DFT results

Formula, System, Method, Remark, Mean initial-state S 2p binding-energy shift (relative to the mean line inside the monolayer MoS2) [eV], Lowest initial-state S 2p binding-energy shift (relative to the mean line inside the monolayer MoS2) [eV], Highest initial-state S 2p binding-energy shift (relative to the mean line inside the monolayer MoS2) [eV]
a-HfO2-coated MoS2 monolayer, model's 31 S atoms bonded to three Mo in the monolayer MoS2 in a stack, PBEsol on HSE06+D3(BJ) geometries, atoms' shifts narrowly missed their lab check; one small model of the interface, 0.00, -0.09, 0.13